DFT results

a-Ga-Zn-O (Ga:Zn = 5:1) containing an O_i defect, site average by r2SCAN (remark: a learned potential made the glass; not checked against measurements; a lower hop is often missed) -> lowest single-hop barrier (charge -2, the spare oxide ion moves on) 1.00 eV
a-In-Ga-O (In:Ga = 3:1) containing an F_i defect, site average by HSE06 (relaxed in HSE06) (remark: a learned potential made the glass; not checked against measurements; a lower hop is often missed; one hop doesn't show how mobile it is) -> minimum Ea for a single F hop (q = -1) 0.94 eV
an O vacancy in amorphous In-Ga-Sn-Zn oxide (In:Ga:Sn:Zn = 2:1:1:2), mean over sites by DD-PBE0 (remark: a learned potential made the glass; not checked against measurements) -> lowest one-hop vacancy diffusion barrier, q = +2 0.59 eV
interstitial H in amorphous In-Sn-Zn-O with an In:Sn:Zn atomic ratio of 3:1:2, site average by DD-PBE0 (remark: a learned potential made the glass; not checked against measurements; in r2SCAN it would probably ionise first at some sites; a larger cell would probably lower r2SCAN's barrier at some sites) -> lowest single-jump barrier, M–H → M′–H, charge -1 0.82 eV
F on O's site in amorphous In-Ga oxide (In:Ga = 2:1), mean over sites by DD-PBE0 (remark: a learned potential made the glass; not checked against measurements; a lower hop is often missed; one hop doesn't show how mobile it is; the sites that gave a value needn't be typical) -> minimum Ea for a single F hop (q = +1) 1.42 eV
an O vacancy in amorphous In-Ga-Sn oxide (In:Ga:Sn = 4:1:1), mean over sites by HISS (remark: a learned potential made the glass; not checked against measurements) -> lowest one-hop vacancy diffusion barrier, q = +2 0.82 eV
H at an O vacancy site in amorphous In Si oxide with In and Si in the atomic ratio 5:1, site average by DD-PBE0 (remark: a learned potential made the glass; not checked against measurements; in r2SCAN it would probably ionise first at some sites) -> smallest single-jump barrier for metal-bonded H to form a hydroxyl group, charge state +1 1.23 eV, lowest single-jump barrier, M–H → M′–H, charge +1 1.37 eV
molecular N2 trapped interstitially in an amorphous In/Ga/Zn oxide, In:Ga:Zn = 10:1:1, mean over sites next to voids by HISS (remark: a learned potential made the glass; not checked against measurements; a lower hop is often missed; one hop doesn't show how mobile it is) -> lowest single-hop diffusion barrier for N2 (q = 0) 1.28 eV
amorphous indium zinc oxide (1:3 In:Zn) with one O replaced by Cl, site average by HSE06 (remark: a learned potential made the glass; not checked against measurements; a lower hop is often missed; one hop doesn't show how mobile it is) -> minimum Ea for a single Cl hop (q = +1) 1.97 eV
interstitial Cl in amorphous In-Ga-Zn-O with an In:Ga:Zn atomic ratio of 2:3:1, site average by HISS (remark: a learned potential made the glass; not checked against measurements; a lower hop is often missed; one hop doesn't show how mobile it is) -> minimum Ea for a single Cl hop (q = -1) 1.11 eV
interstitial O in amorphous In-Ga-Zn-O with an In:Ga:Zn atomic ratio of 3:2:1, site average by HSE06 (relaxed in HSE06) (remark: a learned potential made the glass; not checked against measurements; it may sooner change its charge at most sites; a lower hop is often missed) -> lowest single-hop barrier (charge 0, the O-O bond passes to another pair of O) 1.46 eV
molecular N2 at an interstitial site in a-InGaZnO4 with a reduced density of 5.24 g/cm³, mean over sites next to voids by HSE06 (remark: a learned potential made the glass; not checked against measurements; a lower hop is often missed; one hop doesn't show how mobile it is; the sites that gave a value needn't be typical) -> lowest single-hop diffusion barrier for N2 (q = 0) 1.84 eV
a-Ga-Sn-O (Ga:Sn = 1:1) containing an H_i defect, site average by HSE06 (remark: a learned potential made the glass; not checked against measurements; in r2SCAN it would probably ionise first at some sites) -> lowest single-jump barrier, M–H → M′–H, charge -1 1.16 eV
F on O's site in amorphous In-Ga-Zn oxide (In:Ga:Zn = 1:3:6), mean over sites by HSE06 (relaxed in HSE06) (remark: a learned potential made the glass; not checked against measurements; a lower hop is often missed; one hop doesn't show how mobile it is) -> minimum Ea for a single F hop (q = +1) 1.38 eV
oxygen vacancy in amorphous In–Al–O (In:Al = 2:1), site average by DD-PBE0 (remark: a learned potential made the glass; not checked against measurements) -> lowest one-hop vacancy diffusion barrier, q = +2 0.60 eV
interstitial H in amorphous Al-Sn-Zn-O with an Al:Sn:Zn atomic ratio of 1:2:4, site average by HISS (remark: a learned potential made the glass; not checked against measurements; in r2SCAN it would probably ionise first at some sites) -> lowest single-jump barrier, M–H → M′–H, charge -1 0.79 eV
interstitial F in amorphous In-Zn oxide (In:Zn = 5:1), mean over 3 sites with 2 In around the defect's anion by HSE06 (remark: a learned potential made the glass; not checked against measurements; a lower hop is often missed; one hop doesn't show how mobile it is) -> minimum Ea for a single F hop (q = -1) 1.15 eV
interstitial Cl in amorphous In-Ga oxide (In:Ga = 1:1), mean over sites by DD-PBE0 (remark: a learned potential made the glass; not checked against measurements; a lower hop is often missed; one hop doesn't show how mobile it is) -> minimum Ea for a single Cl hop (q = -1) 1.42 eV
missing oxygen atom in amorphous In-Sn-Zn oxide with In, Sn and Zn in the atomic ratio 1:1:1, site average by HSE06 (relaxed in HSE06) (remark: a learned potential made the glass; not checked against measurements) -> lowest one-hop vacancy diffusion barrier, q = +2 0.60 eV
interstitial H in amorphous In-Zn oxide (In:Zn = 1:5), mean over 10 sites with 2 Zn around the site by HSE06 (remark: a learned potential made the glass; not checked against measurements; in r2SCAN it would probably ionise first at some sites; a larger cell would probably lower r2SCAN's barrier at some sites) -> lowest single-jump barrier, M–H → M′–H, charge -1 0.90 eV
interstitial O in amorphous In-Ga-Zn-O with an In:Ga:Zn atomic ratio of 3:1:2, site average by HSE06 (remark: a learned potential made the glass; not checked against measurements; it may sooner change its charge at some sites; a lower hop is often missed; the sites that gave a value needn't be typical) -> lowest single-hop barrier (charge -2, the spare oxide ion moves on) 0.64 eV
interstitial O in amorphous In-Ga-Zn-O with an In:Ga:Zn atomic ratio of 1:4:1, mean over 3 sites with 3 Ga around the defect's anion by HSE06 (remark: a learned potential made the glass; not checked against measurements; it may sooner change its charge at some sites; a lower hop is often missed) -> lowest single-hop barrier (charge -2, the spare oxide ion moves on) 0.67 eV
interstitial Cl in amorphous In-Ga-Zn-O with an In:Ga:Zn atomic ratio of 1:3:2, site average by r2SCAN (remark: a learned potential made the glass; not checked against measurements; a lower hop is often missed; one hop doesn't show how mobile it is) -> minimum Ea for a single Cl hop (q = -1) 1.33 eV
a-In-Mg-O (In:Mg = 5:1) containing an H_i defect, mean over 6 sites with 3 In around the hydroxyl's O by HSE06 (remark: a learned potential made the glass; not checked against measurements) -> minimum activation energy for a single proton jump to another O, charge state +1 0.64 eV
O-site F dopant in amorphous InGaZnO (In/Ga/Zn = 1/2/1), site average by HSE06 (relaxed in HSE06) (remark: a learned potential made the glass; not checked against measurements; a lower hop is often missed; one hop doesn't show how mobile it is) -> minimum Ea for a single F hop (q = +1) 1.80 eV
interstitial H in amorphous In-Al-Zn oxide (In:Al:Zn = 3:1:2), mean over sites by DD-PBE0 (remark: a learned potential made the glass; not checked against measurements; in r2SCAN it would probably ionise first at some sites) -> lowest single-jump barrier, M–H → M′–H, charge -1 0.75 eV
molecular N2 trapped interstitially in an amorphous In/Ga/Zn oxide, In:Ga:Zn = 2:1:2, mean over sites next to voids by HSE06 (relaxed in HSE06) (remark: a learned potential made the glass; not checked against measurements; a lower hop is often missed; one hop doesn't show how mobile it is) -> lowest single-hop diffusion barrier for N2 (q = 0) 1.36 eV